Simulation summary

indium monotelluride (P63/mmc), temperature: 300, bands: hse06, carriers: electrons, doping: 19
functional: AMSET without the carriers' screening of phonons (r²SCAN's bands fitted to HSE06's, with spin-orbit coupling)
n-type Seebeck coefficient S (10¹⁹ cm⁻³, 300 K, AMSET): -240 uV/K
AMSET power factor at 300 K and optimal electron doping: 15.6 μW/(cm K²)
peak n-type thermoelectric power factor S²σ at 300 K along the most favorable axis, from AMSET: 18.1 μW/(cm K²)
n-type power factor anisotropy at 300 K (AMSET, best-axis peak over worst-axis value at the same doping): 1.3
peak n-type ZT at 300 K with an assumed lattice thermal conductivity: 0.35

Cd4S3Te (I-42m), temperature: 300, bands: hse06, carriers: electrons, doping: 19
functional: AMSET without the carriers' screening of phonons (r²SCAN's bands fitted to HSE06's, with spin-orbit coupling)
n-type Seebeck coefficient S (10¹⁹ cm⁻³, 300 K, AMSET): -96 uV/K
AMSET power factor at 300 K and optimal electron doping: 2.4 μW/(cm K²)
peak n-type thermoelectric power factor S²σ at 300 K along the most favorable axis, from AMSET: 2.5 μW/(cm K²)
n-type power factor anisotropy at 300 K (AMSET, best-axis peak over worst-axis value at the same doping): 1.0
peak n-type ZT at 300 K with an assumed lattice thermal conductivity: 0.07